Simulation summary

At the MACE-MPA-0 (machine-learned potential) level, CsMnVCl6 [No. 149] shows a VRH shear modulus G of 6.88 GPa, a Young's modulus (Voigt–Reuss–Hill average) of 18.14 GPa, a c11 of 37.70 GPa, a c12 of 17.16 GPa, a c13 of 7.62 GPa and a c33 of 20.11 GPa.
At the Stillinger-Weber (force field) level, CdZn5S5Se [No. 156] shows a VRH shear modulus G of 31.66 GPa, a Young's modulus (Voigt–Reuss–Hill average) of 84.03 GPa, a c11 of 124.6 GPa, a c12 of 57.72 GPa, a c13 of 57.58 GPa and a c33 of 134.6 GPa.
According to PET-OMat-S+D3(BJ) (machine-learned potential), Cd2Al2Te4Se [P-3m1] has a VRH shear modulus G of 12.28 GPa, a Young's modulus (Voigt–Reuss–Hill average) of 32.92 GPa, a c11 of 60.05 GPa, a c12 of 31.38 GPa, a c13 of 19.43 GPa and a c33 of 52.33 GPa.
At the MACE-MPA-0+D3(BJ) (machine-learned potential) level, HfZr2S6 [No. 12] shows a VRH shear modulus G of 24.81 GPa, a Young's modulus (Voigt–Reuss–Hill average) of 63.50 GPa and a Poisson's ratio from the Hill-averaged bulk and shear moduli of 0.280.
According to PET-OMAD-S (machine-learned potential), In5AlP4Sb2 [No. 156] has a VRH shear modulus G of 23.68 GPa, a Young's modulus (Voigt–Reuss–Hill average) of 62.28 GPa, a c11 of 90.20 GPa, a c12 of 40.50 GPa, a c13 of 34.00 GPa and a c33 of 109.0 GPa.
According to GGA-PBEsol, Sc4CGa2 [No. 139] (at the lattice parameters of Y4CGa2) has a VRH shear modulus G of 18.09 GPa, a Young's modulus (Voigt–Reuss–Hill average) of 39.28 GPa, a c11 of 77.29 GPa, a c12 of -14.82 GPa, a c13 of 3.01 GPa and a c33 of 21.04 GPa.
At the PET-OMat-S (machine-learned potential) level, Hf2PtSi2 [No. 12] shows a VRH shear modulus G of 69.89 GPa, a Young's modulus (Voigt–Reuss–Hill average) of 184.0 GPa, a Poisson's ratio from the Hill-averaged bulk and shear moduli of 0.316, a polycrystalline longitudinal sound velocity of 4.655 km s⁻¹, a transverse wave speed cT in a polycrystalline solid of 2.414 km s⁻¹ and a θD from elastic constants of 313.8 K.
At the PET-MAD-S 1.6 (machine-learned potential) level, Pb3Cd2S3Te2 [R3m] shows a VRH shear modulus G of 18.50 GPa, a Young's modulus (Voigt–Reuss–Hill average) of 49.74 GPa, a c11 of 73.09 GPa, a c12 of 45.66 GPa, a c13 of 41.02 GPa and a c33 of 78.09 GPa.